DFT results

Q: What does r²SCAN give for AgIr$_{5}$La$_{8}$ (No. 82)?
A: The electric field gradient (EFG) V$_{zz}$ at silver nuclei is -8.62 ×10²¹ V/m² and the (V$_{xx}$ − V$_{yy}$)/V$_{zz}$ at the Ag site is 0.00.

Q: What does r²SCAN give for Ir$_{3}$Mn$_{2}$Rh$_{4}$ (No. 12)?
A: The average net Bader charge per Mn atom is 0.94 e, the average net Bader charge per Rh atom is -0.18 e and the average net Bader charge per Ir atom is -0.39 e.

Task: estimate the r²SCAN result for Fe$_{8}$GaGe$_{2}$ (No. 71).
Answer: product of resistivity and electron mean free path along the least favourable axis 14.8 ×10⁻¹⁶ Ω m² and spin polarization of the current 71 %

Q: What does r2SCAN + spin-orbit coupling give for CoMg$_{8}$ (No. 139)?
A: The MCA constant is 0.044 MJ/m³ and the magnetocrystalline energy is 0.051 meV per magnetic atom.